Simulation summary

Task: estimate the rev-vdW-DF2 result for a 4-atom Cu cluster on bare GaAs(110) (lowest form found, unreacted with the surface) (remark: the same calculation in r2SCAN+rVV10 missed its lab check; an atom lies within the surface; includes a change of depth between the clusters; the intact adatom is only metastable; rests on an intact structure that is metastable against reacting with the surface).
Answer: energy to remove one atom from the cluster as an isolated adatom 1.13 eV

Q: What does PBEsol give for a 3-atom Pd cluster on θ-TaN(0001), with a full layer of NH in the places of the next N (lowest form found, unreacted with the surface) (remark: the same calculation in r2SCAN+rVV10 missed its lab check; rests on an intact structure that is metastable against reacting with the surface; an idealized termination)?
A: The energy to remove one atom from the cluster as an isolated adatom is 1.49 eV.

Task: estimate the r2SCAN+rVV10 result for Rh_5 on NH-terminated TiN(111), NH filling every site of the next N layer (lowest-energy structure found, unreacted with the surface) (remark: this method missed its lab check; a much lower form counts as reacted only by a slightly stretched bond; rests on an intact structure that is metastable against reacting with the surface; an idealized termination).
Answer: energy to remove one atom from the cluster as an isolated adatom 1.62 eV

Q: What does PBEsol give for a 4-atom Mn cluster on bare β-Mo2N(001) (lowest form found, unreacted with the surface) (remark: the same calculation in r2SCAN+rVV10 missed its lab check; rests on an intact structure that is metastable against reacting with the surface)?
A: The energy to remove one atom from the cluster as an isolated adatom is 0.76 eV.

Task: estimate the rev-vdW-DF2 result for Ag_3/Ge(100)-p(2×2), clean, asymmetric dimers (lowest-energy structure found, unreacted with the surface) (remark: the same calculation in r2SCAN+rVV10 missed its lab check; may include a change of the surface itself; an atom lies within the surface).
Answer: energy to remove one atom from the cluster as an isolated adatom 0.35 eV

Q: What does r2SCAN+rVV10 give for an Au cluster of 6 atoms on the Si(111) surface, each top Si site bearing a single CH3 (lowest-energy structure found, unreacted with the surface) (remark: this method missed its lab check; may include a change of the surface itself; an atom lies within the surface; includes the cost of raising sunken adatoms to the surface; the intact adatom is only metastable; a larger cell may hold a lower, longer shape; rests on an intact structure that is metastable against reacting with the surface; the program warned about an electronic state)?
A: The energy to remove one atom from the cluster as an isolated adatom is 2.84 eV.

Q: What does PBEsol give for a 6-atom Ru cluster on bare GaN(10-10) (lowest form found, unreacted with the surface) (remark: the same calculation in r2SCAN+rVV10 missed its lab check; the intact adatom is only metastable; a larger cell may hold a lower, longer shape; the program warned about an electronic state; the flat form isn't level)?
A: The energy to remove one atom from the cluster as an isolated adatom is 2.72 eV.